Q: What does r²SCAN give for intermetallic La8RhPt2 (space group C2/m)?
A: The 5d orbital population per Pt atom (occupied states) is 8.8 and the EF-referenced center of mass of the occupied Pt 5d partial DOS is -3.60 eV.

Task: estimate the r²SCAN+U result for Cu2O(SeO4) (space group C2/m).
Answer: 3d orbital population per Cu atom (occupied states) 9.2, centre of gravity of the occupied Cu 3d states with respect to the top of the valence band -3.24 eV, 4p orbital population per Se atom (occupied states) 1.4, centre of gravity of the occupied Se 4p states with respect to the top of the valence band -6.45 eV, 2p orbital population per O atom (occupied states) 5.0 and centre of gravity of the occupied O 2p states with respect to the top of the valence band -3.28 eV